hybrid DFT (HSE06) run on trigonal magnesium zinc sulfide MgZnS₂ [P3m1], +1% uniaxial strain along [1-100] finished: computed smallest direct gap = 3.620 eV